DFT results

When Sc4HfZrIn2 [I4/mmm] is calculated with DFT (PBEsol), the density of states within about 0.4 eV of the Fermi level is 0.967 states/eV per atom, the shear modulus (Hill average) is 43.27 GPa, the Young's modulus (Hill average) is 109.7 GPa, the highest zone-centre vibration of the computed cell is 235.9 cm⁻¹, the energy of mixing from Sc2ZrIn and Sc2HfIn in the P4/mmm structure is 0.096 meV/atom and the Poisson's ratio (Hill average) is 0.268. When YNi2SiP [Fmm2] is calculated with hybrid DFT (HSE06), the density of states within about 0.4 eV of the Fermi level is 0.312 states/eV per atom. When Ti2HfScSb2 [I4mm] is calculated with DFT (LDA), the density of states within about 0.4 eV of the Fermi level is 0.871 states/eV per atom. When A15 PtTa3 is calculated with optB86b-vdW, the density of states within about 0.4 eV of the Fermi level is 1.008 states/eV per atom. When GaAlY6Se4 [C2/m] (biaxially strained by +1% in the (001) plane) is calculated with DFT (PBEsol), the density of states within about 0.4 eV of the Fermi level is 0.282 states/eV per atom, the energy relative to the unstrained cell is 1.611 meV/atom and the mean in-plane stress, positive in tension is 1.032 GPa. When Cr2Ti3Si2C7 [R3m] is calculated with r²SCAN+rVV10, the density of states within about 0.4 eV of the Fermi level is 0.177 states/eV per atom, the spin polarisation near the Fermi level is 28.81 % and the largest spin moment on one atom is 1.948 μB. When Au2InSb [P1] is calculated with HISS+SOC, the density of states within about 0.4 eV of the Fermi level is 0.326 states/eV per atom. When Hf3ZrTi2N6 [P-6m2] is calculated with DFT (r2SCAN), the density of states within about 0.4 eV of the Fermi level is 0.280 states/eV per atom. We ran AM05 on Pb5SnSi2 [I-4] and found that its density of states within about 0.4 eV of the Fermi level is 0.204 states/eV per atom. We ran DFT (LDA) on SnGaMn [I4mm] (biaxially strained by +0.5% in the (001) plane) and found that its density of states within about 0.4 eV of the Fermi level is 0.774 states/eV per atom and its largest spin moment on one atom is 2.971 μB. When Fe3N2 [I4/mmm] is calculated with WC (remark: not the ground state), the density of states within about 0.4 eV of the Fermi level is 1.176 states/eV per atom and the largest spin moment on one atom is 2.383 μB. We ran SOGGA on WTa2Ti [Immm] and found that its density of states within about 0.4 eV of the Fermi level is 1.173 states/eV per atom. When Ga4InMgO8 [F-43m] is calculated with MS-PBEl, the density of states within about 0.4 eV of the Fermi level is 0.089 states/eV per atom. When Co4Mg3Si4 [I-43m] is calculated with DFT (r2SCAN), the density of states within about 0.4 eV of the Fermi level is 0.405 states/eV per atom. When AgIrCaBaN [Imma] is calculated with hybrid DFT (HSE06), the density of states within about 0.4 eV of the Fermi level is 0.343 states/eV per atom, the highest zone-centre vibration of the computed cell is 828.2 cm⁻¹ and the energy of mixing from Ba2IrAgN and Ca2IrAgN in the P4/mmm structure is 62.10 meV/atom. When BiNb6Sb [Pm-3] is calculated with SCAN, the density of states within about 0.4 eV of the Fermi level is 0.605 states/eV per atom.